Calculated properties

r2SCAN+rVV10//rev-vdW-DF2 predicts that *CH$_3$CHCH → *CH$_3$CCH + *H on the Al/Co-terminated CoAl(110) facet (remark: not checked against measurements; the slab's lower magnetic state isn't used) has an energy change of the surface reaction, each species adsorbed on its own of -0.97 eV.

r2SCAN ΔSCF on HSE06 geometries predicts that a Ge atom (bonded to 1 H at 1.52 Å, 2 Si at 2.35 to 2.41 Å and 1 Ge at 2.42 Å; 1.4 Å into the Si0.75Ge0.25 from the interface) in a stack of SiO2 on relaxed Si0.75Ge0.25(001) (remark: atoms' shifts narrowly missed their lab check; one small model of the interface; the alloy is an ordered stand-in) has a Ge 2p core-level shift with respect to the mean binding energy in the Si$_{0.75}$Ge$_{0.25}$ interior of -0.16 eV.

r2SCAN+rVV10 gives CpH adsorbed on bare Rh(111) (coverage 1.01 per nm², intact) a deformation energy of the surface of 0.20 eV, an E(adsorbate in adsorbed geometry) − E(relaxed free adsorbate) of 1.77 eV, a ΔE$_{int}$ of the deformed adsorbate and slab of -4.61 eV and a nonlocal dispersion contribution to the adsorption energy of -0.60 eV.

CCSD(T)//ωB97X-D3(BJ) predicts that the gas-phase dissociative ionization e⁻ + InMe(OiPr) → InMe⁺ + OiPr + 2 e⁻ (remark: not checked against measurements) has a thermodynamic threshold energy at 0 K of 9.39 eV.

r2SCAN with HSE06 band edges predicts that a substitutional As impurity at the Cd site (AsCd) in zinc-blende CdS [F-43m, #216] (remark: a charge may not be stable; such peaks were too low in GaN) has a peak emission energy E$_{em}$ for electron capture at charge +2 (if radiative) of 1.33 eV.

r2SCAN+rVV10//rev-vdW-DF2 predicts that the reaction CHNH* → CNH* + H* on Mo(110) (remark: not checked against measurements) has an energy change of the surface reaction, each species adsorbed on its own of -0.10 eV.

vdW-DF-cx gives the fcc Cu(111) / one sheet of 2H-TaS2 / fcc Cu(111) junction (listed from the bottom up, matched at 12:7:12 surface cells, strained by up to 0.4%, each crystal's close-packed rows turned from the last one's by 11° then 11°, the two leads aligned, taking the sheet's zigzag rows) (remark: the same calculation in r2SCAN missed its lab check; an idealized interface) a work of adhesion (between the 2H-TaS2 and the upper Cu) of 1.44 J/m².

r2SCAN with a full core hole predicts that an O atom (neighbours Zn at 1.93 Å (which has 5 O), Zn at 1.99 Å (4 O), In at 2.09 Å (6 O), Zn at 2.33 Å (5 O)) in glassy InGaZnO$_4$ (defect-free, quenched sample 5, 1 eV broadening, energy scale calibrated to ZnO's measured peak) (remark: not checked against measurements; a learned potential made the glass) has an O K-edge absorption cross section at the 1st of 3 peaks of 1.05 Mb, an O K-edge absorption cross section at the 2nd of 3 peaks of 0.78 Mb and an O K-edge XANES peak cross-section (peak 3 of 3) of 0.47 Mb.

ωB97M-V//ωB97X-D3(BJ) predicts that gaseous CHF2OCH3 (name: difluoromethyl methyl ether) (remark: not checked against measurements; spin-contaminated; the ion is at best metastable) has a VDE of the anionic complex of weakly interacting fragments of 4.50 eV.

DD-PBE0 on HSE06 geometries predicts that a substitutional Ge impurity at the Hf site (GeHf) in HfO$_4$Zr [Pc, #7] (polar orthorhombic phase, Hf and Zr in alternate (001) planes, charge -1, spin 1/2, about C1 symmetry) (remark: this charge is never the stable one) has a total spin population on the Ge atoms of 0.46 electrons, a total spin population on the Hf atoms of 0.02 electrons, a total spin population on the O atoms of 0.48 electrons and a total spin population on the Zr atoms of 0.04 electrons.

HSE06 ΔSCF on r2SCAN geometries predicts that a substitutional Sb impurity at the Sn site (SbSn) in rutile O$_2$Sn [P4$_2$/mnm, #136] (charge +1, atom: O with 1 Sb at 2.00 Å and 2 Sn at 2.11 Å, 2.0 Å from the defect) (remark: such values missed their lab check) has an O 1s core-level shift (CLS) referenced to the ideal bulk crystal of 0.78 eV.

r2SCAN+rVV10 gives a W monomer on a pseudomorphic Ta monolayer supported on W(110) (remark: the added element's arrangement is assumed) an adatom–Ta bond length (shortest) at the most stable site of 2.51 angstrom, a vertical adatom height in the most favourable adsorption site, referenced to the clean surface's outermost atom of 1.87 angstrom, a net Bader charge at the lowest-energy adsorption site of -0.61 e and an absolute Hirshfeld spin moment of the adatom at its most stable site of 0.00 μ_B.

GGA-PBEsol predicts that the (011) twin boundary in C54 TiSi$_2$ decorated with H interstitials (0.88 solute atoms per nm², with a the shortest axis and c the longest) (remark: not checked against measurements) has an energy of segregation from the same kind of site in bulk TiSi$_2$ to the most stable site (negative if bound) of -0.47 eV.

rev-vdW-DF2 predicts that MoF$_3$ adsorbed on the (110) facet of Mo$_5$Si$_3$ with Si as the terminating layer has a shortest Mo–Si bond length between adsorbate and surface of 2.46 angstrom, a shortest adsorbate-surface Mo-Mo bond length of 3.05 angstrom, a shortest F–Mo bond length between adsorbate and surface of 2.12 angstrom and a longest Mo–F bond in the adsorbed species of 2.10 angstrom.

rev-vdW-DF2//r2SCAN+rVV10 gives Mo(CO)₆ on a-Si₃N₄ with 4.3 NH₂ and 4.3 NH per nm² (molecular adsorption, coverage 0.86 nm⁻²) (remark: not checked against measurements; one small patch, and a learned potential made the glass; the surface is metastable, as it has a lower form; at best metastable, as a reacted form is lower in r2SCAN+rVV10) an adsorption energy, negative when adsorption is favourable of -0.40 eV.

ωB97M-V//r2SCAN+rVV10 gives an inhibitor layer of 1-hexyne (bound by BuCCH + OH* → C6H9* + H2O) on amorphous HfO2 with 6.7 OH per nm² (1.19 nm² cell) (remark: r2SCAN+rVV10 missed its lab check on layers' densities and losses; one patch of a glass that a learned potential made; the full layer is unfavourable at 200 °C and 100 Pa) a full-layer coverage, until sites run out or further molecules gain over 0.7 eV less than the first of 5.0 molecules per nm².

r²SCAN predicts that an O atom (bonded to 2 Ga and 1 Zn at 1.85 to 1.94 Å) in Ga-Zn-O in the amorphous phase (Ga:Zn at. ratio 1:1) (defect-free, quenched sample 1) (remark: such values missed their lab check; a learned potential made the glass) has a ¹⁷O quadrupolar coupling constant C_Q of 4.63 MHz and a quadrupole asymmetry parameter η of 0.60.

ωB97M-V//ωB97X-D3(BJ) gives gaseous Ru(C2H4)(CO)3 (name: tricarbonyl(ethylene)ruthenium) (remark: not checked against measurements) a vertical ionization energy of 7.98 eV, a VEA of 0.77 eV, an adiabatic EA of 1.54 eV and a vertical detachment energy of the anion of 2.12 eV.

r2SCAN+rVV10//rev-vdW-DF2 predicts that the reaction Mo((CH3)3CN)N* → Mo((CH3)3CN)* + N* on Mo/N-terminated β-Mo2N(001) (remark: this method puts whole depositions too far uphill; the program warned about an electronic state) has an energy change of the surface reaction, each species adsorbed on its own of 0.54 eV.

r2SCAN on r2SCAN+rVV10 geometries predicts that a Ti atom (in I3Ti; bonded to 3 I, and to 3 Si of the surface) of reacted TiI4 (split into I3Ti (on Si) and I (on Si)) on unpassivated silicon (100) in the p(2×2) tilted-dimer structure (coverage 0.85 per nm²) (remark: other products may be lower; less sure, as electrons probably drifted into a level that the hole pulls down) has a final-state Bader charge of Ti, including the core-hole charge of 1.03 e and a core-hole-induced increase in the adsorbate's Bader electron count (overestimates CT) of 0.92.

rev-vdW-DF2 predicts that SiCl adsorbed on the (111) facet of CoSi$_2$ with Si as the terminating layer has a shortest adsorbate-surface Si-Si bond length of 2.47 angstrom, a shortest Si–Co bond length between adsorbate and surface of 2.50 angstrom and an intramolecular Si–Cl bond length of the adsorbed species of 2.08 angstrom.

r2SCAN+rVV10 with HSE06 band edges predicts that interstitial Mo (Mo$_{\mathrm{i}}$) in TeZn (remark: a lower state may be missing; spin-orbit coupling matters here, and is left out; less sure for a partly filled d or f shell; a charge may not be stable; an unsure finite-size correction) has a (+2/+3) charge transition level above the VBM of 0.17 eV and a (+2/+3) charge transition level below the CBM of 2.15 eV.

LDA predicts that rutile TiO$_2$ ((100) film strained 25% of the way to the lattice of RhO2, space group Pnnm, the ideal rutile cell's axes) (remark: not checked against measurements) has an a of 4.542 angstrom, a b-axis lattice constant of 4.521 angstrom, a lattice constant c of 2.955 angstrom and a V$_f$.u. of 30.33 Å³.

r2SCAN-D4//ωB97X-D3(BJ) gives the gas-phase dissociative ionization e⁻ + WO2(OH)2 → WO(OH)2 + O⁺ + 2 e⁻ (remark: not checked against measurements) a thermodynamic threshold energy at 0 K of 21.07 eV.

TASK on r2SCAN geometries predicts that F-43m SiGe containing 2.2×10²⁰ cm⁻³ of C_Si defects (0.926% of Si sites) (ordered alloy, periodic array of neutral dopants, at the undoped r2SCAN lattice, no spin-orbit coupling) (remark: not checked against measurements) has an energy of the L-point electron valley measured from the conduction-band edge, without doping of 0.541 eV.

detailed balance with unit sticking on r2SCAN+rVV10//rev-vdW-DF2 predicts that CH$_2$NH/Ni(111) (remark: the same calculation in rev-vdW-DF2 missed its lab check on binding energies) has a base-10 logarithm of the desorption rate constant in s⁻¹ at 200 °C of 0.7, a base-10 logarithm of the desorption rate constant in s⁻¹ at 300 °C of 3.6 and a base-10 logarithm of the desorption rate constant in s⁻¹ at 400 °C of 5.6.

ωB97M-V//ωB97X-D3(BJ) predicts that gaseous SnMeCl (name: chloro(methyl)tin) has a GS spin multiplicity of 1.

scalar-relativistic MP2 predicts that a single gas-phase pair of neutral P and Ar atoms (lowest electronic state found, relative to the separate atoms) (remark: not checked against measurements) has an interaction energy at a separation of 1.6 Å of 7.580 eV, an interaction energy at a separation of 1.8 Å of 4.255 eV, an interaction energy at a separation of 2 Å of 2.869 eV, an interaction energy at a separation of 2.2 Å of 2.202 eV, an interaction energy at a separation of 2.4 Å of 1.231 eV and an interaction energy at a separation of 2.6 Å of 0.664 eV.

DD-RSH-CAM predicts that a substitutional Ni impurity at the Ti site (NiTi) in tetragonal BaO$_3$Ti (remark: the perfect host is probably unstable at 0 K; this charge state isn't settled) has a r$_{min}$(Ni–O), charge state q = 0 of 2.05 angstrom, an off-center displacement of Ni (charge state 0) of 0.23 angstrom, a r$_{min}$(Ni–O), charge state q = -1 of 2.05 angstrom, an off-center displacement of Ni (charge state -1) of 0.11 angstrom, a r$_{min}$(Ni–O), charge state q = -2 of 2.10 angstrom and an off-center displacement of Ni (charge state -2) of 0.09 angstrom.

PBEsol ΔSCF on r2SCAN+rVV10 geometries gives a C atom (in C6H12; bonded to H and 2 C, and to Ru of the surface; C-C 1.49 to 1.54 Å, C-surface Ru 2.17 Å) of reacted 3-hexyne (turned into C6H11 (with H from the slab, on H and Ru)) on Ru(0001) with 1 ML of H in fcc sites (coverage 0.99 per nm²) (remark: not checked against measurements; other products may be lower) a core-level C 1s binding-energy shift (relative to C bonded to 2 C in gaseous hexyne, after adding the adsorbate-free surface's work function) of -1.14 eV.

HSE06 (partly with r2SCAN force constants) + T-matrix and Boltzmann transport predicts that a substitutional Fe impurity at the Si site (FeSi) in 4H-CSi (4H polytype, hexagonal (h) Si site, neutral, averaged over directions) (remark: the same calculation in r2SCAN missed its lab check; from a small supercell, whose images affect the defect strongly) has a k$_L$ (300 K, defect conc. 1e17 cm⁻³) of 471 W m⁻¹ K⁻¹, a lattice thermal conductivity at room temperature for a defect concentration of 1 × 10¹⁸ cm⁻³ of 464 W m⁻¹ K⁻¹, a lattice thermal conductivity at room temperature for a defect concentration of 1 × 10¹⁹ cm⁻³ of 416 W m⁻¹ K⁻¹, a phononic thermal conductivity at room temperature with 1 × 10²⁰ defects per cubic centimeter of 270 W m⁻¹ K⁻¹ and a κ$_{ph}$ (T = 300 K, n$_{def}$ = 1 × 10²¹ cm⁻³) of 127 W m⁻¹ K⁻¹.

DD-RSH-CAM gives interstitial Ru in zinc-blende AlP [F-43m] (remark: a lower state may be missing; this method missed its lab check on levels) a PL band width W(300 K) for hole capture by the 0 state of 0.31 eV.